Computed values

Formula; Space group; System; Method; Remark; VBM depth below vacuum [eV]
Pb2HgS2I2 (010); C2/m; d_slab = 4.4 Å; HISS; -; 6.65
AsP5; Cm; sheet, 2 layers; sX-LDA; doubtful; 5.30
Cu2HfS2Se (001); C2/m; d_slab = 13.3 Å; r2SCAN+SOC; -; 4.60
PdGeSe4; -; 2D sheet; DFT-HSE06; -; 6.08
BeHgS2; I-42d; (110) surface, 7.7 Å film; TASK; -; 6.40
ZrPt2Se5Te; Cm; 2D sheet, 2 monolayers; rVV10; doubtful; 5.19
GeO2 (germanium(IV) oxide); -; slab model of the (001) surface, ~10 Å thick; HSEsol; -; 8.90
Sr2ZnO3; C2/c; (001) surface, 11.8 Å film; DFT (LDA); -; 4.80